ScRuZn2 (I4/mmm) by OFR2 (remark: doubtful: it includes the strain energy of another functional's geometry) => ΔH$_f$ -0.40 eV/atom
InGa5AlAs7 (R3m) by PBEsol => ΔH$_f$ -0.30 eV/atom
orthorhombic SrIn$_2$S$_2$Se$_2$ (Cccm) by rev-vdW-DF2 (remark: doubtful: it includes the strain energy of another functional's geometry) => ΔH$_f$ -1.09 eV/atom
InGa2Sb3 (C2221) by AM05 (remark: doubtful: it includes the strain energy of another functional's geometry) => ΔH$_f$ -0.13 eV/atom
tetragonal Pb$_4$SbBiO (I4mm) by SevenNet-0 (machine-learned potential) (remark: doubtful: it relaxed to a cell whose proportions differ from the given one's by over 8%) => ΔH$_f$ -0.23 eV/atom
trigonal TaVC (P31m) by SevenNet-0 (machine-learned potential) => ΔH$_f$ -0.54 eV/atom
wurtzite GaP by RPA@r²SCAN => ΔH$_f$ -0.52 eV/atom; vs measured: GaP (sphalerite, F-43m): formation enthalpy = -24.4 kcal/mol (298 K, dissociation pressure)
TiNb2Ru3 (P4/mmm) by r²SCAN => ΔH$_f$ -0.44 eV/atom
monoclinic WAlO$_4$ (C2/m) by PBEsol => ΔH$_f$ -2.56 eV/atom
cubic TiPdNiAl (F$\bar{4}$3m) by HSE06 (remark: doubtful: it includes the strain energy of another functional's geometry) => ΔH$_f$ -0.73 eV/atom
AlNiCu4 (P4/mmm) by LDA (remark: doubtful: it relaxed to a cell whose proportions differ from the given one's by over 8%) => ΔH$_f$ -0.07 eV/atom
monoclinic TeOBr$_2$I$_2$ (C2/m) by HSE06 (remark: doubtful: it includes the strain energy of another functional's geometry) => ΔH$_f$ -0.16 eV/atom
ZrIr2Ga (P4/mmm) by PBEsol => ΔH$_f$ -0.70 eV/atom
trigonal TaWV$_2$C$_4$ (P3m1) by r²SCAN+SOC => ΔH$_f$ -0.20 eV/atom
Sn3Si (Pmma) by r²SCAN => ΔH$_f$ 0.11 eV/atom
tetragonal In$_2$Al$_2$AsSb$_3$ (P$\bar{4}$m2) by TPSS => ΔH$_f$ -0.13 eV/atom